Compound; Functional; Remark; Result
amorphous Ge32Sb32Se36; r²SCAN+rVV10; "a learned potential made the glass; this method failed its lab check; its conductivities tend to be low"; "Allen-Feldman thermal conductivity (100 K) 0.158 W/(m K); Allen-Feldman thermal conductivity (150 K) 0.166 W/(m K); Allen-Feldman thermal conductivity (200 K) 0.170 W/(m K); Allen-Feldman thermal conductivity (250 K) 0.171 W/(m K); Allen-Feldman thermal conductivity (400 K) 0.173 W/(m K); Allen-Feldman thermal conductivity (500 K) 0.174 W/(m K)"
amorphous In43Ga40Zn17 oxide; r²SCAN+rVV10; "a learned potential made the glass; this method failed its lab check; its conductivities tend to be low"; Allen-Feldman thermal conductivity (600 K) 0.859 W/(m K)
a-Ge32Se39Te29; r²SCAN+rVV10; "a learned potential made the glass; this method failed its lab check; its conductivities tend to be low"; "Allen-Feldman thermal conductivity (100 K) 0.125 W/(m K); Allen-Feldman thermal conductivity (150 K) 0.131 W/(m K); Allen-Feldman thermal conductivity (200 K) 0.134 W/(m K); Allen-Feldman thermal conductivity (250 K) 0.135 W/(m K); Allen-Feldman thermal conductivity (400 K) 0.137 W/(m K); Allen-Feldman thermal conductivity (500 K) 0.137 W/(m K)"
amorphous Ta58Ga42 oxide; r²SCAN+rVV10; "a learned potential made the glass; this method failed its lab check; its conductivities tend to be low"; "Allen-Feldman thermal conductivity (100 K) 0.357 W/(m K); Allen-Feldman thermal conductivity (150 K) 0.477 W/(m K); Allen-Feldman thermal conductivity (200 K) 0.562 W/(m K); Allen-Feldman thermal conductivity (250 K) 0.625 W/(m K); Allen-Feldman thermal conductivity (400 K) 0.734 W/(m K); Allen-Feldman thermal conductivity (500 K) 0.771 W/(m K)"
a-Al0.65Si0.35OxNy (N/(N+O) = 0.48); r²SCAN+rVV10; "a learned potential made the glass; this method failed its lab check; its conductivities tend to be low"; Allen-Feldman thermal conductivity (600 K) 1.77 W/(m K)
a-P13S79Sb8; r²SCAN+rVV10; "a learned potential made the glass; this method failed its lab check; its conductivities tend to be low"; "Allen-Feldman thermal conductivity (100 K) 0.142 W/(m K); Allen-Feldman thermal conductivity (150 K) 0.154 W/(m K); Allen-Feldman thermal conductivity (200 K) 0.159 W/(m K); Allen-Feldman thermal conductivity (250 K) 0.163 W/(m K); Allen-Feldman thermal conductivity (400 K) 0.167 W/(m K); Allen-Feldman thermal conductivity (500 K) 0.168 W/(m K)"
amorphous As45Ge20Se35; r²SCAN+rVV10; "a learned potential made the glass; this method failed its lab check; its conductivities tend to be low"; Allen-Feldman thermal conductivity (600 K) 0.173 W/(m K)
a-La0.51Nb0.49O1.99; r²SCAN+rVV10; "a learned potential made the glass; this method failed its lab check; its conductivities tend to be low"; Allen-Feldman thermal conductivity (600 K) 0.822 W/(m K)
a-Al0.8Ge0.2O1.6; r²SCAN+rVV10; "a learned potential made the glass; this method failed its lab check; its conductivities tend to be low"; "Allen-Feldman thermal conductivity (100 K) 0.502 W/(m K); Allen-Feldman thermal conductivity (150 K) 0.780 W/(m K); Allen-Feldman thermal conductivity (200 K) 0.993 W/(m K); Allen-Feldman thermal conductivity (250 K) 1.15 W/(m K); Allen-Feldman thermal conductivity (400 K) 1.42 W/(m K); Allen-Feldman thermal conductivity (500 K) 1.50 W/(m K)"
a-Ge44Se30Si26; r²SCAN+rVV10; "a learned potential made the glass; this method failed its lab check; its conductivities tend to be low"; "Allen-Feldman thermal conductivity (100 K) 0.215 W/(m K); Allen-Feldman thermal conductivity (150 K) 0.238 W/(m K); Allen-Feldman thermal conductivity (200 K) 0.248 W/(m K); Allen-Feldman thermal conductivity (250 K) 0.253 W/(m K); Allen-Feldman thermal conductivity (400 K) 0.259 W/(m K); Allen-Feldman thermal conductivity (500 K) 0.261 W/(m K)"
a-Ge0.3Ga0.25Sn0.25W0.2O2.075; r²SCAN+rVV10; "a learned potential made the glass; this method failed its lab check; its conductivities tend to be low"; Allen-Feldman thermal conductivity (600 K) 0.632 W/(m K)
a-Si0.92Zr0.08OxNy (N/(N+O) = 0.84); r²SCAN+rVV10; "a learned potential made the glass; this method failed its lab check; its conductivities tend to be low"; Allen-Feldman thermal conductivity (600 K) 1.57 W/(m K)
amorphous Hf60La27Si13 oxide; r²SCAN+rVV10; "a learned potential made the glass; this method failed its lab check; its conductivities tend to be low"; Allen-Feldman thermal conductivity (600 K) 0.839 W/(m K)
amorphous Hf64Lu36 oxynitride with 50% N; r²SCAN+rVV10; "a learned potential made the glass; this method failed its lab check; its conductivities tend to be low"; Allen-Feldman thermal conductivity (600 K) 0.870 W/(m K)
a-Zn0.51Al0.35Ga0.07Mg0.07O1.21; r²SCAN+rVV10; "a learned potential made the glass; this method failed its lab check; its conductivities tend to be low"; Allen-Feldman thermal conductivity (600 K) 0.992 W/(m K)
a-Ta0.37Hf0.36Sc0.27O2.05; r²SCAN+rVV10; "a learned potential made the glass; this method failed its lab check; its conductivities tend to be low"; "Allen-Feldman thermal conductivity (100 K) 0.371 W/(m K); Allen-Feldman thermal conductivity (150 K) 0.520 W/(m K); Allen-Feldman thermal conductivity (200 K) 0.634 W/(m K); Allen-Feldman thermal conductivity (250 K) 0.718 W/(m K); Allen-Feldman thermal conductivity (400 K) 0.858 W/(m K); Allen-Feldman thermal conductivity (500 K) 0.902 W/(m K)"
a-Si0.8Sr0.12Ca0.08O1.8; r²SCAN+rVV10; "a learned potential made the glass; this method failed its lab check; its conductivities tend to be low"; "Allen-Feldman thermal conductivity (100 K) 0.401 W/(m K); Allen-Feldman thermal conductivity (150 K) 0.549 W/(m K); Allen-Feldman thermal conductivity (200 K) 0.652 W/(m K); Allen-Feldman thermal conductivity (250 K) 0.726 W/(m K); Allen-Feldman thermal conductivity (400 K) 0.861 W/(m K); Allen-Feldman thermal conductivity (500 K) 0.911 W/(m K)"
amorphous Si77Al13La10 oxide; r²SCAN+rVV10; "a learned potential made the glass; the cells have voids; this method failed its lab check; its conductivities tend to be low"; Allen-Feldman thermal conductivity (600 K) 0.992 W/(m K)
a-Al17.4Si10.7P5.5Li3.3O63; r²SCAN+rVV10; "a learned potential made the glass; this method failed its lab check; its conductivities tend to be low"; "Allen-Feldman thermal conductivity (100 K) 0.444 W/(m K); Allen-Feldman thermal conductivity (150 K) 0.641 W/(m K); Allen-Feldman thermal conductivity (200 K) 0.782 W/(m K); Allen-Feldman thermal conductivity (250 K) 0.884 W/(m K); Allen-Feldman thermal conductivity (400 K) 1.06 W/(m K); Allen-Feldman thermal conductivity (500 K) 1.12 W/(m K)"
a-Ge19S38Te43; r²SCAN+rVV10; "a learned potential made the glass; the alloy has partly unmixed; this method failed its lab check; its conductivities tend to be low"; "Allen-Feldman thermal conductivity (100 K) 0.129 W/(m K); Allen-Feldman thermal conductivity (150 K) 0.138 W/(m K); Allen-Feldman thermal conductivity (200 K) 0.142 W/(m K); Allen-Feldman thermal conductivity (250 K) 0.145 W/(m K); Allen-Feldman thermal conductivity (400 K) 0.148 W/(m K); Allen-Feldman thermal conductivity (500 K) 0.148 W/(m K)"
a-Si0.77C0.15H0.08 (2.190 g/cm3); r²SCAN+rVV10; "a learned potential made the glass; this method failed its lab check; its conductivities tend to be low"; "Allen-Feldman thermal conductivity (100 K) 0.380 W/(m K); Allen-Feldman thermal conductivity (150 K) 0.509 W/(m K); Allen-Feldman thermal conductivity (200 K) 0.584 W/(m K); Allen-Feldman thermal conductivity (250 K) 0.629 W/(m K); Allen-Feldman thermal conductivity (400 K) 0.689 W/(m K); Allen-Feldman thermal conductivity (500 K) 0.705 W/(m K)"
a-Al0.5Si0.5OxNy (N/(N+O) = 0.07); r²SCAN+rVV10; "a learned potential made the glass; this method failed its lab check; its conductivities tend to be low"; Allen-Feldman thermal conductivity (600 K) 1.36 W/(m K)
amorphous Zr76Y24 oxide; r²SCAN+rVV10; "a learned potential made the glass; this method failed its lab check; its conductivities tend to be low"; "Allen-Feldman thermal conductivity (100 K) 0.482 W/(m K); Allen-Feldman thermal conductivity (150 K) 0.686 W/(m K); Allen-Feldman thermal conductivity (200 K) 0.828 W/(m K); Allen-Feldman thermal conductivity (250 K) 0.926 W/(m K); Allen-Feldman thermal conductivity (400 K) 1.07 W/(m K); Allen-Feldman thermal conductivity (500 K) 1.12 W/(m K)"
amorphous Hf60Zr40 oxide; r²SCAN+rVV10; "a learned potential made the glass; this method failed its lab check; its conductivities tend to be low"; "Allen-Feldman thermal conductivity (100 K) 0.425 W/(m K); Allen-Feldman thermal conductivity (150 K) 0.602 W/(m K); Allen-Feldman thermal conductivity (200 K) 0.736 W/(m K); Allen-Feldman thermal conductivity (250 K) 0.832 W/(m K); Allen-Feldman thermal conductivity (400 K) 0.985 W/(m K); Allen-Feldman thermal conductivity (500 K) 1.03 W/(m K)"
amorphous Al57Si36Ca7 oxide; r²SCAN+rVV10; "a learned potential made the glass; this method failed its lab check; its conductivities tend to be low"; "Allen-Feldman thermal conductivity (100 K) 0.470 W/(m K); Allen-Feldman thermal conductivity (150 K) 0.690 W/(m K); Allen-Feldman thermal conductivity (200 K) 0.850 W/(m K); Allen-Feldman thermal conductivity (250 K) 0.966 W/(m K); Allen-Feldman thermal conductivity (400 K) 1.16 W/(m K); Allen-Feldman thermal conductivity (500 K) 1.23 W/(m K)"
a-As37Te63; r²SCAN+rVV10; "a learned potential made the glass; this method failed its lab check; its conductivities tend to be low"; Allen-Feldman thermal conductivity (600 K) 0.130 W/(m K)
amorphous Zn74W20In6 oxide; r²SCAN+rVV10; "a learned potential made the glass; this method failed its lab check; its conductivities tend to be low"; "Allen-Feldman thermal conductivity (100 K) 0.378 W/(m K); Allen-Feldman thermal conductivity (150 K) 0.470 W/(m K); Allen-Feldman thermal conductivity (200 K) 0.528 W/(m K); Allen-Feldman thermal conductivity (250 K) 0.567 W/(m K); Allen-Feldman thermal conductivity (400 K) 0.629 W/(m K); Allen-Feldman thermal conductivity (500 K) 0.648 W/(m K)"
a-Si0.57H0.26N0.17 (2.243 g/cm3); r²SCAN+rVV10; "a learned potential made the glass; this method failed its lab check; its conductivities tend to be low"; "Allen-Feldman thermal conductivity (100 K) 0.354 W/(m K); Allen-Feldman thermal conductivity (150 K) 0.475 W/(m K); Allen-Feldman thermal conductivity (200 K) 0.551 W/(m K); Allen-Feldman thermal conductivity (250 K) 0.601 W/(m K); Allen-Feldman thermal conductivity (400 K) 0.675 W/(m K); Allen-Feldman thermal conductivity (500 K) 0.698 W/(m K)"
a-In0.6Zn0.4O1.3; r²SCAN+rVV10; "a learned potential made the glass; this method failed its lab check; its conductivities tend to be low"; Allen-Feldman thermal conductivity (600 K) 0.863 W/(m K)
a-O0.625Al0.25Hf0.125; r²SCAN+rVV10; "a learned potential made the glass; this method failed its lab check; its conductivities tend to be low"; Allen-Feldman thermal conductivity (600 K) 1.24 W/(m K)
a-In0.61Ga0.39O1.5; r²SCAN+rVV10; "a learned potential made the glass; this method failed its lab check; its conductivities tend to be low"; "Allen-Feldman thermal conductivity (100 K) 0.453 W/(m K); Allen-Feldman thermal conductivity (150 K) 0.594 W/(m K); Allen-Feldman thermal conductivity (200 K) 0.691 W/(m K); Allen-Feldman thermal conductivity (250 K) 0.757 W/(m K); Allen-Feldman thermal conductivity (400 K) 0.858 W/(m K); Allen-Feldman thermal conductivity (500 K) 0.888 W/(m K)"
a-Hf0.9Y0.1O1.95; r²SCAN+rVV10; "a learned potential made the glass; this method failed its lab check; its conductivities tend to be low"; "Allen-Feldman thermal conductivity (100 K) 0.430 W/(m K); Allen-Feldman thermal conductivity (150 K) 0.597 W/(m K); Allen-Feldman thermal conductivity (200 K) 0.725 W/(m K); Allen-Feldman thermal conductivity (250 K) 0.817 W/(m K); Allen-Feldman thermal conductivity (400 K) 0.965 W/(m K); Allen-Feldman thermal conductivity (500 K) 1.01 W/(m K)"